Simulation summary

Calculations on Ta4Co8AlAg3 (I4/mmm, No. 139) with DFT-PBE (remark: doubtful) yield a N(E) within ~0.4 eV of E_F of 0.641 states/eV per atom.
With PBE+D3(BJ), we obtain for neutral v_Se (6-fold site) in Bi3Se4 (R-3m, No. 166) (28-atom cell) (remark: doubtful) a N(E) within ~0.4 eV of E_F of 0.130 states/eV per atom.
Calculations on pyrite-type PtBi2 (Pa-3) with r2SCAN+SOC yield a N(E) within ~0.4 eV of E_F of 0.329 states/eV per atom.
With PBE+D3(BJ), we obtain for NbWS3Se (P3m1) a N(E) within ~0.4 eV of E_F of 0.383 states/eV per atom.
With DFT-PBE, we obtain for neutral N_i in Fe (I4/mmm, No. 139) (32-atom cell) a N(E) within ~0.4 eV of E_F of 1.257 states/eV per atom, a spin polarisation near the Fermi level of 4.65 %, a M_tot per cell of 4.166 μ_B and a highest spin moment of any atom of 1.820 μ_B.
With GFN1-xTB (tight binding), we obtain for NbW2MoSe8 (Imm2) a N(E) within ~0.4 eV of E_F of 0.315 states/eV per atom, a Hill shear modulus of 29.00 GPa, a Hill-averaged Young's modulus of 73.40 GPa and a ν_H of 0.266.
Calculations on 3R-CaSi2 with DFT-PBEsol yield a N(E) within ~0.4 eV of E_F of 0.295 states/eV per atom.
With DFT-r2SCAN, we obtain for Zr2CSe (R-3m, No. 166) (remark: doubtful) a N(E) within ~0.4 eV of E_F of 0.282 states/eV per atom.
With DFT-PBE, we obtain for a neutral Ta vacancy (6-fold site) in Zr3Ta3Al2C4 (P-3m1) (36-atom cell) a N(E) within ~0.4 eV of E_F of 0.379 states/eV per atom.
Calculations on neutral H_i in MgHg2 (I4/mmm, No. 139) (27-atom cell) with DFT-PBE yield a N(E) within ~0.4 eV of E_F of 0.325 states/eV per atom.
With DFT-PBEsol, we obtain for C_N (site 1 of 2) in B4N2AsP (P1, No. 1) (25% C) a N(E) within ~0.4 eV of E_F of 0.077 states/eV per atom.
With DFT-PBEsol, we obtain for neutral v_Cu in CuSe2 (Pnnm, No. 58) (24-atom cell) a N(E) within ~0.4 eV of E_F of 0.487 states/eV per atom.